We ran r2SCAN on Sr5Ca5Mg2 (C2/m, no. 12) (remark: metallic, and in good metals electrons carry most of the heat) and found that its ratio of bulk modulus to shear modulus is 2.22, its longitudinal acoustic velocity is 3.43 km s⁻¹, its shear-wave speed c_s is 1.82 km s⁻¹, its average acoustic velocity is 2.03 km s⁻¹, its Debye temp. is 171 K and its κ_ph,min is 0.31 W/mK. When Tl3Sc2UTe6 (C2/m, no. 12) is calculated with r²SCAN+rVV10, the energy above the convex hull is 10 meV per atom, the cohesive energy is 4.03 eV/atom, the mass density is 7.23 g/cm³ and the spin-orbit-corrected formation energy per atom is -0.943 eV/atom. When BaIn2Sn4 (Cmmm, no. 65) is calculated with r2SCAN, the number of electrons in occupied 5p states per Ba atom is 6.0, the centroid of the occupied Ba 5p PDOS (E_F = 0) is -14.52 eV, the number of electrons in occupied 5s states per In atom is 1.2, the centroid of the occupied In 5s PDOS (E_F = 0) is -5.55 eV, the number of electrons in occupied 5p states per In atom is 2.1 and the centroid of the occupied In 5p PDOS (E_F = 0) is -3.41 eV. We ran r²SCAN+rVV10 on Ba2Zr6PCl17 (I4/m, no. 87) and found that its in-plane electron effective mass m*_ab is 18 m0 and its m_e*[001] is 36 m0.